Computed values

orthorhombic NbV<sub>2</sub>Mn<sub>3</sub>Al<sub>6</sub> (Imm2) was studied in r2SCAN, where its m<sub>e</sub>* equals 0.55 m0.

Within mBEEF, tetragonal Mg<sub>2</sub>SnSiN<sub>4</sub> (I-4) is found to have a m<sub>e</sub>* of 0.28 m0.

InPbCrF6 (P3) was studied in r²SCAN+rVV10, where its m<sub>e</sub>* equals 1.06 m0.

monoclinic PbZn<sub>3</sub>TeSe<sub>3</sub> (Pm) was studied in r2SCAN, where its m<sub>e</sub>* equals 0.31 m0.